Simulation summary

| compound | symmetry | method | remark | energy of formation [eV per atom] |
|---|---|---|---|---|
| PtN2O2 | R-3m | MACE-MPA-0+D3(BJ) (machine-learned potential) | - | -0.37 |
| Rh₅Al₃ | Cmmm | r²SCAN | - | -0.79 |
| TiZrS3Se | Cm | HSE06+D3(BJ) | - | -1.63 |
| Ag₂HgSiSe₄ | I4̄2m | r²SCAN | - | -0.32 |
| ZrWSn2Se8 | C2/m | AM05 | doubtful: it includes the strain energy of another functional's geometry | -0.52 |
| KAgBr₂ | P4/nmm | GGA-PBEsol | - | -1.08 |
| Mo₃N | P6̄m2 | optB88-vdW | - | -0.17 |
| GaPd₂Cu | Fm3̄m | HSE | - | -0.64 |
| In₄BAs₄Sb | R3m | GGA-PBEsol | - | 0.11 |
| Ag₃Cl₂At | Imm2 | PBEsol+SOC | doubtful: it includes the strain energy of another functional's geometry | -0.23 |
| ScZrZn₂ | P4/mmm | HSE | - | -0.34 |
| Ti₄C₅ | I4/m | SCAN | doubtful: it includes the strain energy of another functional's geometry | -0.16 |
| MnFe₂Ga₃ | Cmmm | MS1 | doubtful: it includes the strain energy of another functional's geometry | -0.19 |
| BaScMg₂In₂ | P3̄m1 | HSE | - | -0.35 |
| Mo₂P₃ | P6̄m2 | rev-vdW-DF2 | - | -0.58 |
| CuGe₄SSe₄ | R3m | PET-OMat-S (machine-learned potential) | - | -0.20 |